The v_{Sb}^{0} defect (next to 3 Ga and 1 In) in trigonal GaIn2PSb2 [P3m1] (24-atom cell) was studied in HSE06 hybrid DFT, where its computed E_gap (HOMO-LUMO) equals 0.000 eV.
Within r2SCAN meta-GGA, the (010) face of monoclinic Cl2Cs2F4Ti [C2/m] (6.9 Å film) is found to have an ionisation energy of 7.33 eV.
The v_{Ca}^{0} defect in orthorhombic CaCuO2 (calcium copper oxide) [Cmcm] (32-atom cell, from the pure elements) was studied in r2SCAN meta-GGA, where its E_f equals 6.09 eV.
Within HSE06 hybrid DFT, a neutral Mg-on-Cu antisite in Ba4Mg2RhCu [P-6m2] (32-atom cell, from the pure elements) (remark: doubtful: it includes the strain energy of another functional's geometry) is found to have an E_f of 0.60 eV.